First-principles data

r2SCAN run on Al3GaMg4Na4H24 (space group No. 163) finished: incompressibility = 32 GPa
r2SCAN+rVV10 run on rock-salt PbTe (space group Fm-3m) finished: magnetic moment per atom = 0.0 μB/atom
r2SCANh run on NaSn2As3 (space group Cmc21) finished: volume per atom = 30 Å3/atom
r2SCAN+rVV10 run on ScLa3Sb5 (space group No. 193) finished: volume per atom = 29 Å3/atom
r2SCAN run on ZnMg3O4 (space group No. 65), (010)-oriented surface finished: surface energy = 1.0 J/m2
r2SCAN run on CoBa2Si (space group No. 160) finished: magnetic moment per atom = 0.0 μB/atom
r2SCAN run on Pt3Ag2Au4 (space group Cm) finished: formation energy per atom = 0.0 eV atom⁻¹
r2SCAN run on AgCuPtPdNa2 (space group No. 11), (010)-oriented surface finished: r²SCAN adsorption energy E_ads of molecularly adsorbed H2O = -0.68 eV
r2SCAN run on AcLaNa2O2N2H2 (space group No. 164) finished: volume per atom = 15 Å3/atom
r2SCAN+rVV10 run on Rb4P2S6 (space group No. 14) finished: magnetic moment per atom = 0.0 μB/atom
the study of adsorption in HSE06 (starting from r2SCAN's structures) run on Rb2TiSi3O9 (space group P63/m), (10-10) surface, slab: large finished: OH adsorption energy (HSE06) = 1.45 eV
r2SCAN+rVV10 run on Zn2CuPt (space group No. 225), (211)-oriented surface finished: WF = 4.6 eV
PET-MAD corrected by r2SCAN, by classical dynamics run on Cu7Se4 (space group No. 164) (remark: from a line fitted to a curved Arrhenius plot) finished: activation energy for Cu diffusion in the perfect crystal from MD with a DFT-corrected potential = 0.33 eV
HSE06 run on KPb4V3O12 (space group P-3) finished: calculated band-gap energy = 3.9 eV
r2SCAN+rVV10 run on Bi2La2Ba2Sb (space group No. 166) finished: shear modulus μ = 12 GPa, modulus of elasticity in tension = 30 GPa
r2SCAN+rVV10 run on NdAgTe2 (space group P-421m) finished: formation energy per atom = -1.1 eV atom⁻¹
r2SCAN run on FeCoNiGa (space group F-43m) finished: ρ = 8.60 g/cc, energy relative to competing phases = 54 meV/atom, cohesive energy (E_coh) = 4.48 eV atom⁻¹, electronic density of states at the Fermi level N(EF) = 0.45 per eV per atom
r2SCAN run on MoB2 (space group No. 166), (11-23)-oriented surface finished: surface energy = 3.0 J/m2
optB88-vdW run on SrCaCuO2I2 (space group P4nc) finished: formation energy per atom = -1.9 eV atom⁻¹
r2SCAN+rVV10 run on ThNi2Bi2Y2O4 (space group No. 139) (remark: the magnetic order is undecided) finished: magnetic moment per atom = 0.1 μB/atom
r2SCAN run on EuCsF4 (space group No. 62) finished: incompressibility = 62 GPa
r2SCAN+rVV10 run on ScGeSe (space group No. 129) finished: calculated band-gap energy = 0.0 eV
PBEsol run on Os2Si2TeSe (space group No. 4) finished: volume per atom = 17 Å3/atom
r2SCAN+D4 run on W7Sb4Se14 (space group No. 147) finished: formation energy per atom = -0.5 eV atom⁻¹
r2SCAN+rVV10 run on InLaTe2 (space group No. 166) finished: magnetic moment per atom = 0.0 μB/atom
r2SCAN run on TiMgON (space group No. 129) finished: volume per atom = 9 Å3/atom
the study of adsorption in HSE06 (starting from r2SCAN's structures) run on FeY3O6 (space group No. 36), (110)-oriented surface, slab: large finished: Ead of H using HSE06 = -0.27 eV
r2SCAN run on WAl2O6 (space group No. 136) finished: hole self-trapping energy = 0.26 eV, hole polaron level depth (ε_pol − E_VBM) = 1.54 eV
r2SCAN run on W3VNi4O16 (space group No. 3) finished: calculated band-gap energy = 0.0 eV
r2SCAN+U run on Cu2Ni3O8Te2 (space group No. 166) finished: ρ = 5.20 g/cc, energy relative to competing phases = 181 meV/atom
HSE06 run on Ta2Zn4O9 (space group No. 165), carriers: electrons finished: minimum vertical separation between the two lowest conduction bands near the CBM (HSE06, up to 5 eV) = 0.27 eV
r2SCAN+rVV10 run on NaH (space group Fm-3m) finished: largest principal effective mass of holes = 1.56 m_0, depth of the highest opposite-spin valence state below the valence band maximum = 0.00 eV